Computed values

With DFT (r2SCAN), we obtain for Ca4ZnTa3N8 (calcium zinc tantalum nitride) [R-3m] an ε′(633 nm) of 6.6 and an imaginary part of the dielectric function at 633 nm of 1.8.
Calculations on intermetallic Ba2AuSn2 [C2/m] with DFT (r2SCAN) yield a free-carrier plasma frequency of 1.92 eV, an rms band velocity at the Fermi level of 2.73 ×10⁵ m/s, a product of resistivity and mean free path of 40.4 ×10⁻¹⁶ Ω m², an ω_p,min of 1.29 eV, an ω_p,max of 2.53 eV and a resistivity scaling figure of merit ρλ for the best axis of 26.8 ×10⁻¹⁶ Ω m².
Calculations on BaCrCuAs2 [I-4m2] with hybrid DFT (HSE06) yield a theoretical band gap of 0.00 eV.
Calculations on Rb4Cd3F10 (rubidium cadmium fluoride) [I4/mmm] with r2SCAN with spin–orbit coupling yield a valence-band spin splitting of 0.00 meV, a valence-band spin-splitting coefficient α of 0.00 eV Å, a spin splitting of the conduction band of 0.00 meV and a SOC-induced spin-splitting parameter α (conduction band) of 0.00 eV Å.